DFT results

Q: What does r²SCAN give for intermetallic CaZrIr<sub>2</sub> (110) (space group P4/mmm) (4.5 Å thin film)?
A: The surface energy is 1.4 J m-2.

Task: estimate the rigid-ion Morse (force field) result for ordered Zr<sub>0.5</sub>Ti<sub>0.5</sub>O<sub>2</sub> (100) (space group P-42<sub>1</sub>m) (9.4 Å thin film).
Answer: surface energy 2.1 J m-2

Task: estimate the SevenNet-l3i5 (machine-learned potential) result for the (11-20) surface of zirconium carbide Zr<sub>2</sub>C (space group R-3m) (5.0 Å thin film).
Answer: surface energy 1.8 J m-2

Q: What does r²SCAN give for InGa<sub>2</sub>BAs<sub>4</sub> (010) (space group Cm) (3.9 Å thin film)?
A: The surface energy is 0.4 J m-2.

Task: estimate the r²SCAN+rVV10 result for the (001) surface of chromium bromide CrBr<sub>2</sub> (space group P4<sub>2</sub>/mnm) (9.4 Å thin film).
Answer: surface energy 0.6 J m-2

Task: estimate the MACE-MPA-0 (machine-learned potential) result for intermetallic La<sub>8</sub>Zn (110) (space group I4/mmm) (7.5 Å thin film).
Answer: surface energy 0.7 J m-2

Task: estimate the MACE-MPA-0 (machine-learned potential) result for the (11-20) surface of barium tin telluride Ba<sub>2</sub>SnTe<sub>3</sub> (space group P-3m1) (4.8 Å thin film).
Answer: surface energy 0.3 J m-2

Q: What does r²SCAN give for the (100) surface of nickel sulfide NiS<sub>2</sub> (space group Pnnm) (4.5 Å thin film)?
A: The surface energy is 0.7 J m-2.

Q: What does HSE06 give for the (001) surface of LaYGe3 (space group Cmcm) (8.0 Å film) (remark: doubtful: it includes the strain energy of another functional's geometry)?
A: The surface energy is 0.9 J m-2.

Task: estimate the HSE06 result for intermetallic BaIn<sub>3</sub>Bi<sub>2</sub> (110) (space group C2/m) (10.6 Å thin film) (remark: doubtful: it includes the strain energy of another functional's geometry).
Answer: surface energy 0.3 J m-2

Q: What does HSE06 give for intermetallic Cu<sub>3</sub>Al (10-10) (space group P6<sub>3</sub>/mmc) (8.9 Å thin film) (remark: doubtful: it includes the strain energy of another functional's geometry)?
A: The surface energy is 1.4 J m-2.

Q: What does LDA give for intermetallic AuCu<sub>4</sub> (110) (space group I4/m) (12.4 Å thin film) (remark: doubtful: it includes the strain energy of another functional's geometry)?
A: The surface energy is 2.3 J m-2.
Measurements on Cu0.8Au0.2 (alloy) find a mean surface energy of 1.16 J/m² (1123 K).

Task: estimate the PBEsol result for monoclinic wolframite ScNbO<sub>4</sub> (110) (7.3 Å thin film).
Answer: surface energy 1.3 J m-2

Q: What does vdW-DF3-opt1 give for the (010) surface of strontium calcium sulfide SrCa<sub>5</sub>S<sub>6</sub> (space group C2/m) (12.1 Å thin film) (remark: doubtful: it includes the strain energy of another functional's geometry)?
A: The surface energy is 1.1 J m-2.

Q: What does PBEsol give for intermetallic CaSc<sub>2</sub>Zn<sub>9</sub> (100) (space group C2/m) (8.5 Å thin film)?
A: The surface energy is 1.3 J m-2.

Task: estimate the MACE-MPA-0 (machine-learned potential) result for the (001) surface of strontium aluminum oxide Sr<sub>2</sub>AlO<sub>4</sub> (space group I4/mmm) (18.7 Å thin film).
Answer: surface energy 0.6 J m-2